Simulation summary

HISS predicts that Nb-on-Hf substitutional defect near the amorphous HfO₂/amorphous SiO₂ heterointerface (distance to interface 2 = 0.2 Å, in a-HfO₂, O coordination number 7) (remark: one site in one model; the same calculation in HSE06 missed its lab check) has an ε(+1/0) − E_VBM, a-HfO₂ of 3.42 eV.

TASK gives H-decorated O vacancy near the interface of amorphous HfO₂ on amorphous Al₂O₃ (d_int = 0.9 Å (in a-HfO₂, from interface #1)) (remark: one site in one model; includes a wider rearrangement of the stack; its depth differs with its charge; the same calculation in HSE06 missed its lab check) an ε(+1/-1) − E_VBM, a-HfO₂ of 4.10 eV.